formula & system & functional & remark & result \\
\hline
bare TiN(100) slab & one impact of a neutral 5 eV H atom, incident along the normal, aimed at a point 0.1 Å from the highest Ti atom, on a line that passes 0.10 Å from Ti 0.2 Å below the top and 0.10 Å from N 2.2 Å below the top, slab at 0 K, at the moment of the greatest force on the projectile & r2SCAN molecular dynamics & one trajectory, not a mean; leaves out the loss to the electrons, which may be larger & force experienced by the projectile 29.1 eV/Å; projectile–Ti nearest-neighbor distance 1.03 Å; depth of the projectile relative to the highest host atom (positive below, negative above) -0.86 Å; instantaneous projectile kinetic energy 0.11 eV \\
Si(100)-(2×1), with one H on each dimer atom & one impact of a neutral 15 eV Ar atom, incident along the normal, on a line that passes 1.92 Å from Si 1.2 Å below the top and 0.14 Å from Si 2.5 Å below the top, slab at 0 K, at the moment of the greatest force on the projectile & r2SCAN molecular dynamics & one trajectory, not a mean & force experienced by the projectile 11.4 eV/Å; projectile–Si nearest-neighbor distance 1.85 Å; depth of the projectile relative to the highest host atom (positive below, negative above) 0.81 Å; instantaneous projectile kinetic energy 3.31 eV \\
uncovered amorphous Al$_{2}$O$_{3}$ surface & one impact of a neutral 25 eV Ar atom, incidence angle 0° from the normal, aiming point displaced 0.1 Å from the centre of the widest gap between the outermost atoms, closest approach of the incident line 0.60 Å to O 1.6 Å down and 1.78 Å to Al 1.7 Å down from the top, substrate temperature 0 K, at the moment of largest force on the projectile & r2SCAN molecular dynamics & one trajectory, not a mean; a learned potential made the glass & force experienced by the projectile 22.8 eV/Å; projectile–O nearest-neighbor distance 1.69 Å; depth of the projectile relative to the highest host atom (positive below, negative above) 0.34 Å \\
β-phase Si$_{3}$N$_{4}$(0001), clean and reconstructed & one impact of a neutral 25 eV Cl atom, impacting along the normal, in-plane distances 1.78 Å from N (0.8 Å below the top) and 0.46 Å from Si (1.9 Å below the top), at 0 K, when the force on the projectile peaks & r2SCAN molecular dynamics & one trajectory, not a mean & force experienced by the projectile 51.3 eV/Å; projectile–Si nearest-neighbor distance 1.48 Å; depth of the projectile relative to the highest host atom (positive below, negative above) 0.56 Å; instantaneous projectile kinetic energy 6.66 eV \\